Simulation summary

1. Ga and Gd co-doped wurtzite AlN (12.5% and 12.5% of cation sites, respectively), stress-free, one quasi-random Al36Ga6Gd6N48 cell, single domain: HSE06 (remark: not checked against measurements) elastic constant C11 322 GPa, elastic constant C12 133 GPa, elastic constant C13 116 GPa, elastic constant C33 310 GPa, elastic constant C44 94 GPa
2. Hf-doped wurtzite AlN with Hf on 12.5% of cation sites and charge-compensating vacancies on 4.17% of cation sites, stress-free, one quasi-random Al40Hf6N48 cell, single domain: r2SCAN+rVV10 (remark: not checked against measurements) elastic constant C11 341 GPa, elastic constant C12 142 GPa, elastic constant C13 115 GPa, elastic constant C33 263 GPa, elastic constant C44 108 GPa